Simulation summary

Q: What does r²SCAN+U give for tetragonal Sr4CuFe3O12 (space group P4/mmm)?
A: The volume is 11.3 Å³ per atom.

Q: What does r²SCAN+rVV10 give for triclinic BiAl7Si16O42(O2)3 (space group P1)?
A: The volume is 12.1 Å³ per atom.